* K3AsP2 (C2/c), +0.8% uniaxial strain along [100]: GGA-PBEsol (remark: doubtful) conduction-band effective mass 1.31 m0
* triclinic C22H12N2O2S (P-1), at a pressure of 4 GPa: TM (remark: doubtful) conduction-band effective mass 4.15 m0
* rhombohedral La3Au3Sb2AsH3 (R3): TASK conduction-band effective mass 0.53 m0
* trigonal ScGeIO6 (P312): r²SCAN (remark: doubtful: the cell's symmetry or starting geometry may have kept it from a lower structure) conduction-band effective mass 0.72 m0
* rhombohedral Ag6AsPS6 (R3), at a pressure of 0.5 GPa: r²SCAN conduction-band effective mass 0.47 m0
* cubic francium palladium fluoride (Fr2PdF6) (Fm-3m): r²SCAN conduction-band effective mass 3.73 m0
* monoclinic YLuH2O2S2 (Pm): HSE06 conduction-band effective mass 1.32 m0
* Zn2CrAl3O8 (R-3m): GGA-PBEsol conduction-band effective mass 1.04 m0
* rhombohedral TiSHCl (R3m), (0001)-plane biaxial strain: +0.8%: r²SCAN+D3(BJ) conduction-band effective mass 1.83 m0
* orthorhombic ordered GaP0.4As0.2Sb0.4 (Imm2): r²SCAN conduction-band effective mass 0.07 m0
* monoclinic beryllium arsenide (BeAs2) (C2/c), at a pressure of 16 GPa: TM (remark: doubtful) conduction-band effective mass 0.36 m0
* PtGeS (Pca21): HSE06 conduction-band effective mass 0.23 m0
* monoclinic Ca3La3As2PS3 (Cm), same cell size and shape as Ca3Y3As2PS3: HSE06 (remark: doubtful) conduction-band effective mass 0.28 m0
* Au2MgSiS3Se (Cm): WC conduction-band effective mass 0.43 m0
* tetragonal aluminum scandium indium nitride (Al3Sc2In2N7) (I4/mmm), (001)-plane biaxial strain: -1.5%: GGA-PBEsol conduction-band effective mass 0.24 m0
* RbBrF2 (R-3m): GGA-PBEsol conduction-band effective mass 1.09 m0
* orthorhombic ordered W0.25Mo0.75S1.5Se0.5 (Imm2), at a pressure of 1 GPa: rev-vdW-DF2 (remark: doubtful) conduction-band effective mass 0.57 m0
* triclinic C18H4F4N4S4 (P-1): HSE06+D3 (remark: doubtful) conduction-band effective mass 2.67 m0
* wurtzite gallium monoarsenide (P63mc), ε_biax = +3% in the (11-20) plane, all other strains zero: HSE06 conduction-band effective mass 0.04 m0 [measured: unstrained GaAs (zincblende, F-43m): electron mass = 0.068 m_e]
* ScGe3S6H3 (R3m): WC conduction-band effective mass 0.67 m0
* tetragonal lead cadmium telluride (Pb6CdTe7) (I4/mmm): r²SCAN conduction-band effective mass 0.19 m0
* triclinic C4H10Br2CuN10 (P-1), at a pressure of 8 GPa: r²SCAN+D3(BJ) (remark: doubtful) conduction-band effective mass 4.83 m0
* cubic lead scandium tantalum oxide (Fm-3m): GGA-PBEsol conduction-band effective mass 0.27 m0
* trigonal mercury zinc telluride (HgZn5Te6) (P3m1): LDA conduction-band effective mass 0.05 m0
* triclinic C6H8N10O10 (P-1), at a pressure of 1.5 GPa: r²SCAN+D3(BJ) conduction-band effective mass 3.92 m0
* rhombohedral MgAlGaHfO6 (R3): r²SCAN+rVV10 conduction-band effective mass 0.42 m0
* orthorhombic potassium palladium sulfide (K2PdS2) (Cmc21): GGA-PBEsol conduction-band effective mass 0.74 m0
* monoclinic magnesium metasilicate (MgSiO3) (P21/c): r²SCAN conduction-band effective mass 0.44 m0
* ZrMo2Se8 (P-3m1): rVV10 (remark: doubtful: the gap is so narrow that the bands may be inverted) conduction-band effective mass 0.62 m0
* rhombohedral ordered CoPSe0.75S0.25 (R3), same cell size and shape as Rh4P4Se3S: HSE06 conduction-band effective mass 1.80 m0
* cubic spinel zinc gallium oxide, +0.8% uniaxial strain parallel to [001]: GGA-PBEsol conduction-band effective mass 0.24 m0
* monoclinic C4H8N2O4 (C2/m), applied [100]–[010] shear of +2.4%: r²SCAN+D3(BJ) (remark: doubtful) conduction-band effective mass 1.81 m0